Simulation summary

[r²SCAN] Mn diffusion along the Σ17 (410)[001] symmetric tilt grain boundary in fcc Cu (remark: this method missed its lab check; may depend on the cell's width): Mn interstitial(cy) migration barrier along [001] = 0.98 eV, Mn interstitial(cy) migration barrier along [1-40] = 1.83 eV